Simulation summary

Calculations on the Cu-Au-Ag-Sn compound Cu7AuAg4Sn4 (P-43m) with r2SCAN+rVV10 (remark: doubtful: it includes the strain energy of another functional's geometry) yield an energy of mixing from Cu2AgSn and Au2AgSn in the Fm-3m structure of 13.16 meV/atom. Calculations on the (100) surface plane of α-cristobalite-like CO2 (9.9 Å film) with MACE-MPA-0 (machine-learned potential) yield a surface energy of -0.04 J/m2. Calculations on the (001) surface of TiGeSi (C2/c) (6.5 Å film) with PBEsol yield a surface energy of 1.93 J/m2. Calculations on Hf2Nb4B5 (hafnium niobium boride) (C2) with PET-OMat-S (machine-learned potential) yield a bulk modulus of 187 GPa. With PBEsol, we obtain for LaNi2Ge2 (lanthanum nickel germanide) (I4/mmm) a volume of 16.9 Å³/atom. Calculations on a two-dimensional structure of ordered Sn0.5Ge0.5S (Pmc21) (4 layers) with rev-vdW-DF2 (remark: doubtful) yield an electron affinity of 4.81 eV. Calculations on a neutral Li interstitial in Ga3AlN4 (P3m1) (under +3% of biaxial strain in the (0001) plane, 32-atom cell) with PBEsol yield a largest shift of a host atom of 0.109 Å. With PBEsol, we obtain for the (11-20) surface of Cd2MgSeTe2 (P3m1) (4.5 Å film) (remark: doubtful: it includes the strain energy of another functional's geometry) a surface energy of 0.32 J/m2.